Calculated properties

HSE06-D3(BJ) predicts that the band of the antisymmetric N-H stretch of weakly hydrogen-bonded NH2 bonded to Si (7 modes per cell) at the reacting site before the step N-H* + HfCl4 → N-HfCl3* + HCl on α-cristobalite SiO2(101) with 4.9 NH2 per nm² (1.6 nm² cell) (remark: such values missed their lab check in r2SCAN+rVV10; one of several forms of this termination) has a harmonic wavenumber (intensity-weighted mean) of 3640 cm-1. r²SCAN+rVV10 predicts that the band of the symmetric Ge-Si stretch of SiH2 bonded to two Ge (one mode per cell) at the reacting site after the step SiH2(g) → SiH2* (at the two atoms of one dimer (bare Ge and bare Ge)) on clean Si(001)-2×1 (2.4 nm² cell) (remark: the product may have lower forms) has a harmonic wavenumber of 394 cm-1 and a harmonic wavenumber with D in place of H of 382 cm-1. HSE06 at r²SCAN's lattice gives a defect pair of hydrogen in an interstitial position and oxygen in an interstitial position in 4H-silicon carbide [P63mc, No. 186] (4H polytype, charge +1, Cs symmetry, local vibrational mode: the highest of 7, mainly a stretch of C-H) a harmonic wavenumber of 3047 cm-1. rev-vdW-DF2 predicts that the band of the symmetric C-H stretch of CH3 bonded to C (mixed with the antisymmetric C-H stretch of CH3 bonded to O; 2 modes per cell) at the reacting site after the step N-H* + Hf(MeCp)2Me(OMe) → N-Hf(MeCp)2(OMe)* + CH4 on β-Si3N4(0001) with 6.0 NH2 and 6.0 NH per nm² (1.5 nm² cell) (remark: such values missed their lab check in r2SCAN+rVV10; the product may have lower forms) has a harmonic wavenumber (intensity-weighted mean) of 2934 cm-1. r2SCAN predicts that a defect pair of a missing oxygen atom and hydrogen in an interstitial position in baddeleyite-type hafnium oxide (charge -1, at a 4-fold site of O, C1 symmetry, local vibrational mode: the 3rd highest of 3) (remark: may lie within the host's longitudinal optical band) has a harmonic wavenumber of 837 cm-1 and a harmonic wavenumber (¹⁸O in place of ¹⁶O at an O 2.22 Å from the defect's H) of 830 cm-1. PBEsol predicts that the band of the O-H stretch of hydrogen-bonded OH bonded to Al (one mode per cell) on AlN(0001), with OH on three in four of the top Al atoms and H2O on the rest (1.0 nm² cell) (remark: the slab has an unscreened polarization field) has a harmonic wavenumber of 3483 cm-1.